Crystal & Space group & Functional & Result \\
\hline
CaGe2As2 & P4_2mc, tetragonal & DFT-r2SCAN & mean atomic volume 24.1 Å^3/atom \\
SnIn2 & Fm-3m, cubic & DFT-r2SCAN & R at λ = 450 nm 75 %; R at λ = 550 nm 61 %; R at λ = 633 nm 67 %; R at λ = 650 nm 69 % \\
SrPdAu4 & F-43m & DFT-r2SCAN & Sr 4d partial density of states at the Fermi level per eV per Sr atom 0.20; Pd 4d partial density of states at the Fermi level per eV per Pd atom 0.15; Au 5d partial density of states at the Fermi level per eV per Au atom 0.051 \\
NiMoB & Pnma, orthorhombic & DFT-r2SCAN & perceptual lightness L* 80; colour parameter a* 0.00; b* coordinate in CIELAB colour space 2; colour coordinate C* (CIELAB) 2 \\
AlZn2Au4Cu & R-3m, rhombohedral & DFT-r2SCAN & imaginary part of the dielectric constant due to interband transitions at 3 eV 9.9; imaginary part of the dielectric constant due to interband transitions at 5 eV 4.1 \\
U2AgK3S6 & C2/m, monoclinic & r2SCAN+rVV10 & mean atomic volume 25.5 Å^3/atom \\
TiMg7H16 & Fm-3m, cubic & DFT-r2SCAN & d ln μ/d ln V of the magnetic moment μ 0.22; B 69.2 GPa \\
ZnPt2Sr2 & Immm, orthorhombic & DFT-r2SCAN & σ_abs/V for a small spherical nanoparticle in water at λ = 400–700 nm 22 μm²/μm³; σ_abs/V for a small spherical nanoparticle in water at λ = 700–1350 nm 9.7 μm²/μm³ \\
Pt2LaCaP2 & P-3m1, trigonal & DFT-r2SCAN & (ρλ)_max (worst transport axis) 645 ×10⁻¹⁶ Ω m² \\
Pt2SbS4 & I4_1/a, tetragonal & DFT-r2SCAN & perceptual lightness L* 70; colour parameter a* 1; b* coordinate in CIELAB colour space -6; colour coordinate C* (CIELAB) 6 \\
BaZr(AsO4)2 & P-3 & DFT-r2SCAN & shear modulus μ 27.4 GPa; E-modulus 64.6 GPa; Poisson's ratio ν 0.18; volumetric mass density 4.47 g/cm^3; B 31.9 GPa; A^U 1.1 \\
InPt2La & P6_3/mmc, hexagonal & DFT-r2SCAN & compression modulus 106 GPa \\
CuBiTeO6 & P4_2nm, tetragonal & r2SCAN+U & unsigned quadrupole coupling constant (QCC) of Cu 145 MHz; highest nuclear quadrupole resonance frequency of copper 72.6 MHz; principal EFG component Vzz at the Te site 4.53 ×10²¹ V/m²; electric field gradient asymmetry η at the tellurium nucleus 0.87 \\
CePa8 & I4/mmm & DFT-r2SCAN & ħω_p (intraband, unscreened) 7.12 eV; lowest bulk plasmon energy 13.31 eV; localised surface plasmon Q factor (−ε1/ε2) for 633 nm light 0.41; solar absorptivity of the opaque material 25 %; fraction of daylight transmitted by a 10-nm-thick film 9 %; width of the hyperbolic region 0.00 eV \\
Nb2Te & C2/m, monoclinic & DFT-r2SCAN & mean atomic volume 20.9 Å^3/atom \\
RbBrCl2 & R-3m, rhombohedral & r2SCAN+rVV10 shifted to the HSE06 gap & zero-frequency electronic refractive index 1.93; clamped-ion dielectric permittivity ε(∞) 3.72; index of refraction at 589 nm 2.00; optical anisotropy Δn in the long-wavelength limit 0.810; birefringence value (Δn) at λ = 589 nm 0.950; direct-transition absorption onset at α = 1 × 10⁴ cm⁻¹ 3.82 eV \\